Computed values

SiH3SiH2 adsorbed on F-precovered Mo(110) with 7.1 F atoms per nm², 1.12 nm² of surface per periodic cell by rev-vdW-DF2 (remark: the layer rearranges into a higher form than its reference, and a lower one may exist; an adsorbate has partly split) -> shortest bond from adsorbate Si to surface Mo 2.51 Å, shortest bond from adsorbate H to surface Mo 1.83 Å, longest Si-H bond length within the adsorbate 1.75 Å, Si-Si bond length within the adsorbate 2.80 Å